First-principles data

We ran r2SCAN on Sr2SnO(PO4)2 (C2/c) (at 600 K) and found that its median phonon mean free path for heat conduction is 1.5 nm, its median phonon group velocity (heat-carrying modes) is 2.2 km s⁻¹ and its median τ of heat-carrying phonons is 0.81 ps.
When rhombohedral NbCu₃TeSe₃ (R3m) (at T = 300 K) is calculated with r2SCAN, the median phonon mean free path for heat conduction is 69 nm, the median phonon group velocity (heat-carrying modes) is 1.9 km s⁻¹ and the median τ of heat-carrying phonons is 30 ps.
When Ag2CdSiSe2S2 (C2) (at 300 K) is calculated with r2SCAN, the median phonon mean free path for heat conduction is 10 nm, the median phonon group velocity (heat-carrying modes) is 1.5 km s⁻¹ and the median τ of heat-carrying phonons is 7.1 ps.
When monoclinic ReK₂I₆ (P2₁/c) (at T = 300 K) is calculated with r²SCAN+rVV10, the median phonon mean free path for heat conduction is 12 nm, the median phonon group velocity (heat-carrying modes) is 1.1 km s⁻¹ and the median τ of heat-carrying phonons is 9.7 ps.
We ran r²SCAN+U on rhombohedral TiFe₃Bi₃BaO₁₂ (R3) (at T = 300 K) and found that its median phonon mean free path for heat conduction is 29 nm, its median phonon group velocity (heat-carrying modes) is 2.5 km s⁻¹ and its median τ of heat-carrying phonons is 11 ps.
When tetragonal LiFrPo (P4/nmm) (at T = 300 K) is calculated with r²SCAN+rVV10, the median phonon mean free path for heat conduction is 14 nm, the median phonon group velocity (heat-carrying modes) is 1.1 km s⁻¹ and the median τ of heat-carrying phonons is 12 ps.
When monoclinic BiGdO₄ (P2₁/c) (at T = 300 K) is calculated with r2SCAN, the median phonon mean free path for heat conduction is 25 nm, the median phonon group velocity (heat-carrying modes) is 2.4 km s⁻¹ and the median τ of heat-carrying phonons is 9.4 ps.
We ran r2SCAN on Nb5B6 (Cmmm) (at 300 K) and found that its median phonon mean free path for heat conduction is 220 nm, its median phonon group velocity (heat-carrying modes) is 4.0 km s⁻¹ and its median τ of heat-carrying phonons is 52 ps.
When clinopyroxene ZnSiO3 (C2/c) (at 300 K) is calculated with r2SCAN, the median phonon mean free path for heat conduction is 5.6 nm, the median phonon group velocity (heat-carrying modes) is 3.0 km s⁻¹ and the median τ of heat-carrying phonons is 2.1 ps.
We ran r2SCAN on Dy2OS2 (P21/c) (at 300 K) and found that its median phonon mean free path for heat conduction is 45 nm, its median phonon group velocity (heat-carrying modes) is 2.3 km s⁻¹ and its median τ of heat-carrying phonons is 17 ps.
When monoclinic Ga₄CaO₇ (C2/c) (at T = 600 K) is calculated with r2SCAN, the median phonon mean free path for heat conduction is 18 nm, the median phonon group velocity (heat-carrying modes) is 2.7 km s⁻¹ and the median τ of heat-carrying phonons is 6.1 ps.
We ran r2SCAN on monoclinic AlCa₂GeP (P2₁/m) (at T = 600 K) and found that its median phonon mean free path for heat conduction is 5.4 nm, its median phonon group velocity (heat-carrying modes) is 2.8 km s⁻¹ and its median τ of heat-carrying phonons is 1.7 ps.
We ran r2SCAN on tetragonal In₂CdGeN₄ (I4̄2m) (at T = 300 K) and found that its median phonon mean free path for heat conduction is 240 nm, its median phonon group velocity (heat-carrying modes) is 3.1 km s⁻¹ and its median τ of heat-carrying phonons is 72 ps.
We ran r2SCAN on tetragonal Sr₃SiO₅ (P4/ncc) (at T = 600 K) and found that its median phonon mean free path for heat conduction is 1.9 nm, its median phonon group velocity (heat-carrying modes) is 2.3 km s⁻¹ and its median τ of heat-carrying phonons is 1.0 ps.
When orthorhombic CrAlZnO₄ (Imma) (at T = 600 K) is calculated with r²SCAN+U, the median phonon mean free path for heat conduction is 54 nm, the median phonon group velocity (heat-carrying modes) is 4.2 km s⁻¹ and the median τ of heat-carrying phonons is 11 ps.
When Ba2MgMoO6 (Fm-3m) (at 600 K) is calculated with r2SCAN, the median phonon mean free path for heat conduction is 20 nm, the median phonon group velocity (heat-carrying modes) is 3.1 km s⁻¹ and the median τ of heat-carrying phonons is 4.9 ps.